compound, space group, case, functional, remark, result
"Al2O3(0001) (α phase, clean surface)", -, "O atom (bonded to H and C, and to Al of the surface; donating an H bond to O) of intact adsorbed acetylacetone (enol), surface coverage 0.73 nm⁻²", r²SCAN on r²SCAN+rVV10 geometries, "at best metastable, as a reacted form is lower", ground-state Bader charge of O -1.29 e; atoms-in-molecules (AIM) charge on O with the core vacancy present and its charge counted -0.81 e; change in adsorbate Bader electron population from the ground state to the core-hole state (overestimates electron transfer) 0.17
monoclinic ZrO2, P21/c, "Sc on Zr's site, charge -1, atom: O with 2 Zr at 2.03 to 2.12 Å and 1 Sc at 2.07 Å, 2.1 Å from the defect", DFT-r2SCAN, -, ground-state Bader charge of O -1.30 e; defect-induced change in the Bader charge on oxygen 0.00 e
"dried amorphous SiO2, with strained, exposed Si and 1.4 free OH per nm²", -, "O atom (bonded to C and Al, and to Si of the surface) of intact adsorbed AlMe2(OiPr), coverage 0.69 per nm²", r²SCAN on r²SCAN+rVV10 geometries, "one small patch, and a learned potential made the glass; the surface is metastable, as it has a lower form; at best metastable, as a reacted form is lower", ground-state Bader charge of O -1.43 e; atoms-in-molecules (AIM) charge on O with the core vacancy present and its charge counted -0.84 e; change in adsorbate Bader electron population from the ground state to the core-hole state (overestimates electron transfer) 0.14
bare amorphous InGaZnO4, -, "O atom (bonded to Mo) of intact adsorbed MoO2Cl2, coverage 0.86 per nm²", r²SCAN on r²SCAN+rVV10 geometries, "one small patch, and a learned potential made the glass; partly dissociated, with a bond stretched by over 18%; at best metastable, as a reacted form is lower; less sure, as electrons probably drifted into a level that the hole pulls down", atoms-in-molecules (AIM) charge on O with the core vacancy present and its charge counted -0.47 e; change in adsorbate Bader electron population from the ground state to the core-hole state (overestimates electron transfer) 0.40
hydroxylated (-111) surface of monoclinic HfO2 with 2.3 terminal and 2.3 bridging OH groups per nm², -, "O atom (bonded to C and Hf, and to Hf of the surface; one of 2 alike) of intact adsorbed Hf(OMe)4, surface coverage 0.76 nm⁻²", r²SCAN on r²SCAN+rVV10 geometries, a bond of the surface opens, ground-state Bader charge of O -1.25 e; atoms-in-molecules (AIM) charge on O with the core vacancy present and its charge counted -0.74 e; change in adsorbate Bader electron population from the ground state to the core-hole state (overestimates electron transfer) 0.22; initial-state ΔBE(O 1s) range across like atoms (max − min) 0.31 eV
β-Ga2O3, C2/m, "F on O's site, charge +1, on the O site with 3 Ga at 1.84 to 1.94 Å", DFT-r2SCAN, -, Bader atomic charge at a single O site (distance to defect centre: 3.1 Å) -1.30 e
4H-silicon carbide, "P6_3mc, hexagonal", "O–Ge defect pair (OC–GeSi), 4H polytype, charge 0, on the Si site with 4 C at 1.89 to 1.90 Å and the C site with 4 Si at 1.89 Å, atom: O with 2 Si at 1.68 Å, part of the defect", DFT-r2SCAN, -, ground-state Bader charge of O -1.67 e